Calculated properties

| Formula | Case | Functional | Remark | E$_B$(In 3d) − ⟨E$_B$(In 3d, defect-free film)⟩ [eV] |
|---|---|---|---|---|
| amorphous InGaZnO$_4$ | In atom (neighbours O at 2.04, 2.04, 2.12 and 2.15 Å; nearest metal Ga at 2.94 Å; 2.48 Å from the defect) at an O vacancy (charge +2; the missing O was bonded to 2 In and 2 Zn; nearest metals Zn at 2.0 Å, In at 2.2 Å, In at 2.5 Å, Zn at 2.6 Å and Ga at 3.1 Å) | LAK ΔSCF on r2SCAN geometries | not checked against measurements; a learned potential made the glass; includes a lasting rearrangement of the glass; without the cell's charged background, about 0.2 eV higher per unit of positive charge | 0.89 |